Calculated properties

According to DFT-PBEsol, ScPO4 (P21/c) has a shear sound speed (polycrystalline) of 5.546 km/s and a ΘD (elastic) of 874.3 K.
At the PET-OMAD-S (machine-learned potential) level, Mg2CdZnSe3S (Cm) shows a shear sound speed (polycrystalline) of 2.000 km/s and a ΘD (elastic) of 230.0 K.
According to DFT-PBEsol, Cd2Sn2As2BiSb (#5) has a shear sound speed (polycrystalline) of 1.697 km/s and a ΘD (elastic) of 179.0 K.
According to DFT-PBEsol, MgHgZnTe3 (#25) has a shear sound speed (polycrystalline) of 1.621 km/s and a ΘD (elastic) of 170.9 K.
According to DFT-PBEsol, BeZnTe2 (#8) has a shear sound speed (polycrystalline) of 2.375 km/s and a ΘD (elastic) of 269.5 K.
At the DFT-PBEsol level, GeSi5C6 (#25) shows a shear sound speed (polycrystalline) of 6.962 km/s and a ΘD (elastic) of 1039 K.
According to MACE-MPA-0+D3(BJ) (machine-learned potential), Ca6Se3S2 (C2/m) has a shear sound speed (polycrystalline) of 3.139 km/s and a ΘD (elastic) of 349.2 K.
According to MACE-MPA-0+D3(BJ) (machine-learned potential), Zn3CdO2S2 (C2) has a shear sound speed (polycrystalline) of 2.281 km/s and a ΘD (elastic) of 301.4 K.